{"formula": "tetragonal La5AlSe4", "sg": "I4/m", "xc": "r2SCAN+rVV10", "shear modulus [GPa]": 35.4, "Young's modulus [GPa]": 90.2, "Poisson ratio": 0.27, "density [g/cm³]": 5.91, "hydrostatic bulk modulus [GPa]": 66.1, "universal anisotropy index": 2.1}
{"formula": "BaMg3Sn2", "sg": "C2/m", "xc": "r2SCAN", "shear modulus [GPa]": 24.8, "Young's modulus [GPa]": 61.2, "Poisson ratio": 0.23, "density [g/cm³]": 4.29, "hydrostatic bulk modulus [GPa]": 38.3, "universal anisotropy index": 0.41}
{"formula": "tetragonal Ca2Rh4Ge3Sb", "sg": "P-4m2", "xc": "r2SCAN", "shear modulus [GPa]": 37.6, "Young's modulus [GPa]": 102, "Poisson ratio": 0.36, "density [g/cm³]": 7.41, "hydrostatic bulk modulus [GPa]": 122, "universal anisotropy index": 0.14}
{"formula": "monoclinic Ba2In2Sn", "sg": "C2/m", "xc": "r2SCAN", "shear modulus [GPa]": 19.4, "Young's modulus [GPa]": 47.7, "Poisson ratio": 0.23, "density [g/cm³]": 5.46, "hydrostatic bulk modulus [GPa]": 28.9, "universal anisotropy index": 0.52}
{"formula": "monoclinic potassium yttrium diphosphate (KYP2O7)", "sg": "P21/c", "xc": "r2SCAN", "shear modulus [GPa]": 23.0, "Young's modulus [GPa]": 56.4, "Poisson ratio": 0.23, "density [g/cm³]": 2.92, "hydrostatic bulk modulus [GPa]": 33.1, "universal anisotropy index": 2.7}
{"formula": "orthorhombic Y3ScSn2C", "sg": "Immm", "xc": "r2SCAN", "shear modulus [GPa]": 50.4, "Young's modulus [GPa]": 124, "Poisson ratio": 0.23, "density [g/cm³]": 5.41, "hydrostatic bulk modulus [GPa]": 76.0, "universal anisotropy index": 0.55}
{"formula": "monoclinic MnFeF4", "sg": "P21/c", "xc": "r2SCAN+U", "shear modulus [GPa]": 31.1, "Young's modulus [GPa]": 84.6, "Poisson ratio": 0.36, "density [g/cm³]": 4.06, "hydrostatic bulk modulus [GPa]": 99.3, "universal anisotropy index": 2.2}
{"formula": "hexagonal Ho6MnBi2", "sg": "P-62m", "xc": "r2SCAN+rVV10", "shear modulus [GPa]": 36.0, "Young's modulus [GPa]": 90.1, "Poisson ratio": 0.25, "density [g/cm³]": 9.74, "hydrostatic bulk modulus [GPa]": 59.2, "universal anisotropy index": 0.35}